Calculated properties

Q: What does PBE give for beta-quartz silicon dioxide (+1% uniaxial strain along [1-100])?
A: The electron effective mass is 0.52 electron masses.
Measurements on SiO2 (amorphous) find an electron mass of 0.5 m_e (film, tunnelling effective mass, thermally grown thin oxide, Fowler-Nordheim tunnelling).

Task: estimate the LAK result for LaCo3B4O12 in R32 (+3% biaxial strain in the (0001) plane).
Answer: electron effective mass 2.11 electron masses